Calculated properties

We ran r²SCAN on the ZnCs2Si(010) surface (space group Cmcm) (film 7.8 angstroms in thickness) and found that its computed VBM–CBM gap is 0.00 eV.
When the TaLaGe(100) surface (space group P4/nmm) (film 8.1 angstroms in thickness) is calculated with HSE06, the computed VBM–CBM gap is 0.00 eV.